## Ga2Ni2Ca in Fmmm, orthorhombic
DFT (LDA) results
DOS within ~0.4 eV of EF: 0.595 states/eV per atom

## In4NPAs2 in P-42m, tetragonal
r²SCAN+SOC results
DOS within ~0.4 eV of EF: 0.134 states/eV per atom

## TiCoGe in Pnma
DFT (LDA) results
DOS within ~0.4 eV of EF: 0.767 states/eV per atom

## Sn3Ti2SSe9 in P1, triclinic, phosphorus on the selenium site (PSe) (site 6 of 9), site fraction 1/18
DFT (LDA) results
DOS within ~0.4 eV of EF: 0.468 states/eV per atom

## Ca2Pt3InAl4 in P-4m2, neutral Pt vacancy (5-fold site), 30-atom cell
TASK results
DOS within ~0.4 eV of EF: 0.415 states/eV per atom

## W2Nb3Ta3C4 in P3m1, trigonal, boron on the carbon site (BC) (next to 3 Nb and 3 W), site fraction 1/16
DFT (r2SCAN) results
DOS within ~0.4 eV of EF: 0.357 states/eV per atom

## Al6GaAg2 in C2/m, monoclinic, neutral neon at an interstitial site (Ne_{i}), 27-atom supercell
rMS-RPBEl results
DOS within ~0.4 eV of EF: 0.331 states/eV per atom

## Sn3Pt2 in P6_3/mmc, hexagonal, nickel on the tin site (NiSn) (10-fold site), 5.56% Ni doping
hybrid DFT (HSE06) results
DOS within ~0.4 eV of EF: 0.296 states/eV per atom

## InZnTi4N2 in P-6m2, hexagonal, neutral titanium interstitial (Ti_{i}), 32-atom supercell
hybrid DFT (HSE06) results
DOS within ~0.4 eV of EF: 0.367 states/eV per atom

## Y3AlN in Cmcm
hybrid DFT (HSE06) results
DOS within ~0.4 eV of EF: 0.549 states/eV per atom

## Cu3IrMg4 in P4/mmm, tetragonal, neutral antisite copper on the iridium sublattice (CuIr), 32-atom supercell
DFT (PBEsol) results
DOS within ~0.4 eV of EF: 0.352 states/eV per atom

## Zn2Co2Ir2TiZr in P-4m2, tetragonal, scandium on the titanium site (ScTi), site fraction 1/4
MS1 results
remark: doubtful: the average over energy may be far from the value at the Fermi level itself, and can even change the other way
DOS within ~0.4 eV of EF: 0.243 states/eV per atom

## Ni5Ge3 in P6_3/mcm, hexagonal
AM05 results
DOS within ~0.4 eV of EF: 0.420 states/eV per atom

## Zn5NiPd in P4/mmm, tetragonal
DFT (PBEsol) results
DOS within ~0.4 eV of EF: 0.361 states/eV per atom

## TaY6O12 in R-3, rhombohedral
DFT (LDA) results
DOS within ~0.4 eV of EF: 0.564 states/eV per atom

## Nb2ZrK3O9 in P-3m1, trigonal, tantalum on the niobium site (TaNb), site fraction 1/6
DFT (r2SCAN) results
DOS within ~0.4 eV of EF: 0.390 states/eV per atom